crystal; space group; case; functional; remark; result
A-type La2O3; -; tin atom occupying a lanthanum lattice site (Sn_La); r2SCAN with HSE06 band edges; this method missed its lab check on levels; "zero phonon line (hole capture at charge -1) 2.66 eV; relaxation energy (hole capture at charge -1) 1.12 eV; mean phonon energy (hole capture at charge -1) 46 meV; lower bound on the Huang Rhys factor (hole capture at charge -1) 24.6; classical barrier to nonradiative capture (hole capture at charge -1) 0.53 eV; emission width at 300 K (hole capture at charge -1) 0.63 eV"
monoclinic Ga2O3; -; interstitial copper atom (Cu_i); r2SCAN with HSE06 band edges; a lower state may be missing; "zero phonon line (electron capture at charge +2) 2.90 eV; relaxation energy (electron capture at charge +2) 1.07 eV; mean phonon energy (electron capture at charge +2) 57 meV; lower bound on the Huang Rhys factor (electron capture at charge +2) 18.7; classical barrier to nonradiative capture (electron capture at charge +2) 0.78 eV; emission width at 300 K (electron capture at charge +2) 0.65 eV"
4H-CSi; P6_3mc, No. 186; cadmium atom occupying a silicon lattice site (Cd_Si), substitutional site 2b, coordination number 4 with C ligands, mean bond length at the site 1.89 Å; DD-RSH-CAM; -; "zero phonon line (electron capture at charge -1) 1.76 eV; relaxation energy (electron capture at charge -1) 0.35 eV; mean phonon energy (electron capture at charge -1) 82 meV; lower bound on the Huang Rhys factor (electron capture at charge -1) 4.3; classical barrier to nonradiative capture (electron capture at charge -1) 1.39 eV; emission peak if radiative (electron capture at charge -1) 1.40 eV"
zinc-blende GaSb; -; tungsten atom occupying a gallium lattice site (W_Ga); DFT-HSE06; an unsure finite-size correction; "zero phonon line (electron capture at charge +1) 0.52 eV; relaxation energy (electron capture at charge +1) 0.13 eV; mean phonon energy (electron capture at charge +1) 15 meV; lower bound on the Huang Rhys factor (electron capture at charge +1) 8.6; classical barrier to nonradiative capture (electron capture at charge +1) 0.29 eV; emission peak if radiative (electron capture at charge +1) 0.39 eV"